Calculated properties

Compound & Case & Theory & Remark & Result \\
\hline
amorphous In-Ga-Zn-O (In:Ga:Zn = 1:1:4) & Ga atom (neighbours O at 1.85, 1.86 and 1.87 Å; nearest metal Zn at 2.90 Å; 1.76 Å from the defect) with the most spin in its sphere at an O vacancy holding one H (charge 0; as H on metal; the missing O was bonded to 1 Ga and 2 Zn; nearest metals Ga at 1.8 Å, Zn at 1.9 Å, Zn at 2.1 Å, Zn at 3.2 Å and Zn at 3.2 Å) & r2SCAN & a learned potential made the glass; this form is never the stable one in HSE06 & atomic s spin population ρ$_{s}$ in the PAW sphere 0.099 electrons; atomic p spin population (PAW sphere) 0.109 electrons; l = 2 spin population in the atom's PAW augmentation sphere 0.007 electrons \\
elementary step CH$_{2}$CH* → CH$_{2}$* + CH* over silicon-terminated ZrSi$_{2}$(021) indexed with c < a < b & - & harmonic transition-state theory on r2SCAN+rVV10//rev-vdW-DF2 & the same calculation in rev-vdW-DF2 missed its lab check on barriers & log10 k$_{fwd}$ (s⁻¹) at 200 °C 3.0; log10 k$_{fwd}$ (s⁻¹) at 300 °C 4.8; log10 k$_{fwd}$ (s⁻¹) at 400 °C 6.0; log10 of the reverse rate constant in s⁻¹ at 300 °C, per site at unit coverages 1.5 \\
the reaction TiCl4* + Si* → TiCl3* + SiCl* on Si-terminated C49-TiSi2(021) (axes a < c < b) & - & harmonic transition-state theory on optB88-vdW//rev-vdW-DF2 & the same calculation in rev-vdW-DF2 missed its lab check on barriers; the surface itself rearranges; the barrier may be too low, as DFT didn't follow the whole path; DFT didn't follow the whole path & log10 of the reverse rate constant in s⁻¹ at 300 °C, per site at unit coverages 0.6 \\
porous OSG low-k dielectric (SiCOH) with Si:CH3 = 3:2 (represented by Si$_{27}$C$_{18}$O$_{45}$H$_{54}$) & reaction Si-O + HBr → Si-Br + H-O of one molecule with one Si-O bond, at the TS for a typical Si–O bond with length 1.62 Å and Si–O–Si angle 141°, attacked Si having 3 O and 1 C neighbors, leaving O having 2 Si & r2SCAN+rVV10 & the glass is a bond-switching model & Bader charge on the attacked Si atom 2.99 e; net atomic charge of the leaving O from Bader analysis -1.54 e; QTAIM charge of the molecule's Br atom -0.67 e; QTAIM charge of the transferred H atom 0.66 e \\
amorphous oxide of In and Ga in the atomic ratio 1:1 & O atom (bonded to 1 In and 3 Ga at 1.89 to 2.20 Å), quenched sample no. 3, free of defects & r2SCAN with semicore states & such values missed their lab check; a learned potential made the glass; the sign means little, as η is near 1 & ¹⁷O quadrupole coupling constant (C_Q) -2.14 MHz \\
transition state of the gas-phase protolysis CoCp2 + CH3OH → Co(CH3O)Cp + CpH & quartet path & ωB97X-D3(BJ) & - & interatomic distance R(Co-C) of the cleaving bond 2.40 Å; Mayer bond order of the breaking Co–C bond 0.69; interatomic distance R(H-O) of the cleaving bond 1.35 Å; Mayer bond order of the breaking H–O bond 0.28; incipient Co–O bond distance 1.90 Å; Mayer bond order of the forming Co-O bond 0.58 \\
low quartz (silicon(IV) oxide) & beryllium replacing silicon, spin-polarized, total moment 0 μB at charge state 0 and 1 μB at charge state -1 & HSE06 & the spin is unsure; a lower electronic state was found; such energies were too low in their lab check & E$_{em}$ for electron capture at q = 0 (vertical, if radiative) 0.74 eV; vertical absorption energy for exciting an electron from the defect at charge -1 to the conduction band 7.66 eV; photon energy of vertical emission on hole capture at charge -1, if radiative 0.16 eV; vertical photoionization energy for hole emission from charge state 0 7.08 eV \\
freestanding (001)-oriented Hf$_{0.5}$Zr$_{0.5}$O$_{2}$ thin film 8 cation layers thick, cut from the ferroelectric orthorhombic Pca2_1 phase & c is the polar axis, cation planes alternate between Hf and Zr, top and bottom surfaces each have 2 O replaced by 2 × 2 F per cell (26 Å²), face names follow the as-cut polarization & r2SCAN+rVV10 & not checked against measurements; the film left that phase as it relaxed, and what it became depends on the search & ECN of cation layer 7 from the P+ surface 6.8; ECN of cation layer 8 from the P+ surface 6.9 \\